Computed values

r2SCAN+rVV10 predicts that La4SI5 in C2/m has a states at the Fermi level of 0.29 per eV per atom.

r2SCAN predicts that Nb4InC3 in P6_3/mmc has a states at the Fermi level of 0.28 per eV per atom.

r2SCAN gives Pd2Tl in Pnma a states at the Fermi level of 0.42 per eV per atom.

r2SCAN predicts that MgRu2Sn2 in P4/mbm has a states at the Fermi level of 0.36 per eV per atom.

r2SCAN gives HfIr2Pd in P4/mmm a states at the Fermi level of 0.56 per eV per atom.

r2SCAN predicts that Zr2NbRu in P4/mmm has a states at the Fermi level of 0.90 per eV per atom.

r2SCAN predicts that MgRh2Cu in P4/mmm has a states at the Fermi level of 0.71 per eV per atom.

r2SCAN predicts that VAu5 in Cmmm has a states at the Fermi level of 0.36 per eV per atom.

r2SCAN predicts that V2Pd8As in Immm has a states at the Fermi level of 0.61 per eV per atom.

r2SCAN predicts that Ca3Pd7Si4 in C2/m has a states at the Fermi level of 0.43 per eV per atom.

r2SCAN gives SrAu4Al8Si in I4/mmm a states at the Fermi level of 0.22 per eV per atom.

r2SCAN+rVV10 gives AgTaTe4 in P-1 a states at the Fermi level of 0.20 per eV per atom.

r2SCAN gives TiAuZn in P-6m2 a states at the Fermi level of 0.58 per eV per atom.

r2SCAN gives ScZrZn6 in Amm2 a states at the Fermi level of 0.35 per eV per atom.

r2SCAN predicts that Sc2Se in Cmcm has a states at the Fermi level of 0.74 per eV per atom.

r2SCAN predicts that Au2TiAl in Fm-3m has a states at the Fermi level of 0.45 per eV per atom.